DFT results

aqueous [Cu(C2H2N3)2]⁻, linear, singlet, ligand bound by 2 ring N; ligand, in any protonation state: 1,2,4-triazole | B3LYP-D4/C-PCM with 12 explicit outer waters | mean bond length from Cu to the ligand's ring N: 1.879 Å | number of hydrogen bonds donated to the outer waters: 0.00 | number of hydrogen bonds accepted from the outer waters: 7